Calculated properties

* gas-phase reaction SiBr3 → SiBr2 + Br: a collision-limit estimate on CCSD(T)//PBE0-D3(BJ) (remark: not checked against measurements) upper limit of log10 k∞ (k∞ in s⁻¹) at 200 °C -6.3, upper limit of log10 k∞ (k∞ in s⁻¹) at 300 °C -2.4, upper limit of log10 k∞ (k∞ in s⁻¹) at 400 °C 0.4
* gas-phase dissociation Ru(EtCp)Et(CO) → Ru(EtCp)(CO) + C2H5: PBE0-D3(BJ)//ωB97X-D3(BJ) (remark: not checked against measurements) D_0 2.90 eV
* TiSi2 [Fddd], C54 structure, axes b < a < c, in shear on (011) along [0-11], other stresses relaxed: r2SCAN meta-GGA τ_true(γ = 21%) 20.4 GPa, τ_true(γ = 24.5%) 21.0 GPa, τ_true(γ = 26.2%) 20.6 GPa, τ_true(γ = 28%) 19.3 GPa
* Si (elemental silicon), Ge_{Si}-Siᵢ pair, Q = +1, S = 1/2, point group ~Cs: PBEsol on HSE06 geometries (remark: this charge is never the stable one) N↑ − N↓ summed over all Ge atoms 0.02 electrons, N↑ − N↓ summed over all Si atoms 0.98 electrons
* freestanding (112̄0)-oriented film of wurtzite ZnO (P63mc, 10 cation layers thick), 4 H₂O adsorbed on each surface per 29 Å² cell: r²SCAN on r²SCAN+rVV10 geometries (remark: not checked against measurements) energy with respect to bulk wurtzite (P63mc) and gas-phase H₂O at 0 K -151.9 meV per cation
* In on S's site in free-standing monolayer 2H-MoS2: r²SCAN+rVV10+SOC (remark: such values missed their lab check) (+1/0) charge transition level above the VBM 0.48 eV, donor ionization energy (+1/0) 1.25 eV, (+1/0) charge transition level relative to the vacuum level -5.65 eV, acceptor ionization energy (0/-1) 1.48 eV, (0/-1) charge transition level below the CBM 0.25 eV, (0/-1) charge transition level relative to the vacuum level -4.65 eV
* alpha-quartz SiO2 [P3221], S on O's site, charge +1, spin 1/2, about C1 symmetry, nucleus: O with 2 Si at 1.59 to 1.64 Å, 2.9 Å from the atom with the most spin: r²SCAN on HSE06 geometries (remark: in a test radical the isotropic part was over 25% off the all-electron value) a_iso(¹⁷O) -2.90 MHz, ¹⁷O dipolar hyperfine coupling T (A∥ = a_iso + 2T) -5.72 MHz
* rutile polymorph of TiO₂, (001) film strained 25% of the way to the lattice of MoO2, space group I212121, the ideal rutile cell's axes a ≤ b, single domain at 0 K and fixed strain: r²SCAN+rVV10 with PBEsol's Born charges and ε∞ (remark: this method missed its lab check; its symmetry isn't settled; undoped rutile TiO2 comes out much too soft) isotropic average of the static dielectric tensor 240, static dielectric constant εs normal to the film plane 346, total (electronic + ionic) dielectric constant along a 187, static relative permittivity along the b axis 187, static relative permittivity along the c axis 346
* MoO₂Cl₂ + Si₂H₆ → MoO(SiH₃O)(SiH₃)Cl₂ (addition, gas phase): ωB97M-V//ωB97X-D3(BJ) (remark: not checked against measurements) singlet TS enthalpy relative to isolated reactants (T = 298 K) 124.9 kJ mol⁻¹
* (101) twin boundary in m-HfO₂: r2SCAN meta-GGA (remark: not checked against measurements) work of separation per unit area 3.02 J m⁻²
* (2×1)-reconstructed Si₀.₅Ge₀.₅(100) surface with each dimer atom terminated by one hydrogen atom, etch step (*Ge)2(*GeH)SiH + HF(g) → (*Ge)(*GeH)SiHF + *GeH (HF breaking the Si-Ge back bond), central Si with r(Si–H) = 1.49 Å and r(Si–Ge) = 2.38, 2.39, 2.45 Å before reaction, scissile bond 2.39 Å, A_cell = 1.22 nm²: transition-state theory on rev-vdW-DF2//r²SCAN+rVV10 (remark: r2SCAN+rVV10 missed its lab check on barriers; one random arrangement of the alloy) log10 of the forward rate per vacant site (s⁻¹) from the gas at a reactant partial pressure of 1 Torr and 25 °C -17.3, log10 of the forward rate per vacant site (s⁻¹) from the gas at a reactant partial pressure of 1 Torr and 250 °C -8.5, log10 of the forward rate per vacant site (s⁻¹) from the gas at a reactant partial pressure of 1 Torr and 600 °C -3.7, log10 k (k in s⁻¹, reaction from the adsorbed state, 25 °C) -11.6, log10 k (k in s⁻¹, reaction from the adsorbed state, 250 °C) -1.6
* clean W(110), tetrakis(dimethylamido)hafnium adsorbed on a full inhibitor layer of acetylacetone (enol) (bound by Hacac → C5H7O2* + ½ H2; 2.7 per nm²), less one molecule per cell,, 1.48 nm² surface unit cell: transition-state theory on optB88-vdW//r²SCAN+rVV10 (remark: not checked against measurements; with estimated vibrations) molecular desorption activation energy from the local Arrhenius slope at 250 °C 0.88 eV, log10 of the molecular desorption rate constant in s⁻¹ at 150 °C 8.6, log10 of the molecular desorption rate constant in s⁻¹ at 250 °C 10.6, log10 of the molecular desorption rate constant in s⁻¹ at 350 °C 12.0
* amorphous 4:2:3 indium-gallium-zinc oxide, Ga atom (bonded to 4 O; 3.76 Å from the defect) at an O vacancy holding two H (charge 0; as two H on metals; the missing O was bonded to 2 In and 2 Ga; nearest metals Ga at 1.7 Å, Ga at 2.2 Å, In at 2.4 Å, In at 2.4 Å and Zn at 3.6 Å): LAK on r²SCAN geometries (remark: such values missed their lab check; a learned potential made the glass) ⁷¹Ga QCC (C_Q) -6.3 MHz
* HI on a distorted clean cubic TaN(100) surface, coverage 0.65 per nm², reacted: split into I (on Ta) and H (on Ta), 1 I-H bond opened: vdW-DF2 (remark: the same calculation in r2SCAN+rVV10 missed its lab check; the thin slab distorts; the surface is metastable, as it has a lower form; other products may be lower) reactive chemisorption energy, gas-phase reference (negative = exothermic) -2.54 eV
* cyclic CH(SiI₃)CHCHCHCH adsorbed on the Si-terminated TiSi(210) surface (lattice parameters b < c < a): rev-vdW-DF2 minimum adsorbate–surface I–Ti distance 2.83 Å, shortest Si(adsorbate)–Si(surface) bond length 2.45 Å, minimum adsorbate–surface I–Si distance 3.10 Å, r_max(I–Si), adsorbate-internal bonds 2.82 Å, Si-C bond length of the adsorbed species 1.99 Å, maximum C-C bond length within the adsorbate 1.49 Å
* reaction in which H₂PO₄⁻ cleaves the B–O bond of the borosilicate glass model fragment B(OH)₂-OSi(OH)₃ in an aqueous medium, 3 additional explicit water molecules, 1 M etchant, associative mechanism: ωB97M-V/SMD//B3LYP-D4 (remark: this method missed its lab check) gas-phase electronic energy term in the Gibbs free energy barrier ΔG‡ at 25 °C 48.6 kJ mol⁻¹, solvation contribution to the Gibbs free energy of activation (implicit solvent, 25 °C) -15.1 kJ mol⁻¹, zero-point correction to the Gibbs free energy barrier at 25 °C 0.1 kJ mol⁻¹, thermal enthalpy part of the Gibbs energy barrier at 25 °C -1.1 kJ mol⁻¹, contribution of the entropy of activation to ΔG‡ at 25 °C (−TΔS‡) 4.6 kJ mol⁻¹
* pristine TiO₂-terminated (001) facet of SrTiO₃ in its tetragonal phase, etch step Cl2(g) → Cl (on 1 O and 1 Ti) + Cl (on 1 Ti) (Cl2 breaking its Cl-Cl bond), surface unit cell of 1.21 nm²: HSE06-D3(BJ)//r²SCAN+rVV10 (remark: not checked against measurements; a lower path may exist) E(TS) − E(adsorbed state) 0.38 eV, ETS relative to the separated reactants -0.23 eV, barrier height for the reverse reaction 1.04 eV
* polar orthorhombic (Pca21) ZrO2 with La on 6.25% of the cation sites and compensating vacancies on 1.56% of the O sites, (111) film at +1% biaxial strain, one quasi-random Zr30La2O63 cell, single domain, axis 1 the long one and 3 along the polarization as counted from fluorite: DFT-LDA (remark: not checked against measurements) C44 78 GPa, C55 73 GPa, C66 103 GPa
* hydrogenated amorphous SiC with 42 atomic percent hydrogen (simulated as Si₄₀C₄₄H₆₀), reaction Si-Si + HF → Si-F + H-Si of one molecule with one Si-Si bond, at one 2.49 Å bond picked for a low product, with the attacked Si bonded to 1 H, 2 C and 1 Si, and the leaving Si to 3 C and 1 Si at angles of 98°, 107° and 135° to the bond: r²SCAN+rVV10 (remark: the glass is a bond-switching model) ZPE correction to the energy of the unreacted molecule next to the bond (relative to the free gas and bare glass) 0.05 eV, ΔZPE‡ relative to the separated gas molecule and glass host -0.03 eV, zero-point energy correction to the reaction energy (relative to the free gas and the empty glass) 0.07 eV
* gaseous SnCl3(NMe2), name: trichloro(dimethylamido)tin: ωB97M-V//ωB97X-D3(BJ) weight of N-centered 2p orbitals in the vertical-ionization hole orbital 70 %, weight of H-centered 1s orbitals in the vertical-ionization hole orbital 17 %, weight of Cl-centered 3p orbitals in the vertical-ionization hole orbital 4 %, √⟨r²⟩ of the orbital emptied upon vertical ionization 1.6 Å
* amorphous InGaZnO4 with 6.9 OH per nm², Ga atom (in C2H6GaO; bonded to C and O, and to 2 O of the surface) of the adsorbed product of the step O-GaEt2* + H2O → O-GaEt(OH)* + C2H6 (earlier: GaEt3 binds at O-H and loses Et as C2H6), coverage 0.86 per nm²: PBEsol ΔSCF on r²SCAN+rVV10 geometries (remark: not checked against measurements; one small patch, and a learned potential made the glass; the surface is metastable, as it has a lower form; the product may have lower forms) core-level Ga 2p3/2 binding-energy shift (relative to Ga bonded to 3 C in gaseous GaEt3) -0.51 eV
* the aqueous cleavage of the Si-Cl bond of SiCl3-Cl by water, 3 further explicit waters, in pure water, associative path: ωB97M-V/SMD//B3LYP-D4 (remark: this method missed its lab check) ΔG‡ at 25 °C (maximum rise in G from the reactants or any prior minimum) 46.2 kJ mol⁻¹, base-10 logarithm of the per-bond Eyring rate (s⁻¹) in neat water at 25 °C 4.7
* aqueous cleavage of the Si-O bond of Si(OPO(OH)2)(OSiH3)2-OSiH3 (a cluster model of SiO2) by OH⁻, 3 additional explicit water molecules, 1 M etchant, associative mechanism: ωB97M-V/C-PCM//B3LYP-D4 (remark: this method missed its lab check) Gibbs free energy of the reactant complex relative to the separated reactants at 25 °C -82.4 kJ mol⁻¹, Gibbs energy of activation for TS1 measured from the separated reactants (Si-O formation and H transfer, 25 °C) -56.0 kJ mol⁻¹, ΔG(INT) vs. separated reactants (adduct, 25 °C) -68.3 kJ mol⁻¹, ΔG(separated reactants → TS2) for Si–O bond cleavage with transfer of hydrogen at 25 °C -43.0 kJ mol⁻¹, G_rel of the product complex (25 °C, reference: infinitely separated reactants) -83.6 kJ mol⁻¹
* clean Cu(111), Al atom (bonded to 3 C, and to 3 Cu of the surface) of intact adsorbed AlEt3, adsorbate coverage of 1.14 per nm²: r²SCAN ΔSCF on r²SCAN+rVV10 geometries (remark: its lab check passed, but had no case like this; its calibration, in a metal, may not carry over) BE(Al 2p3/2) relative to the Fermi edge with single-line experimental calibration 72.25 eV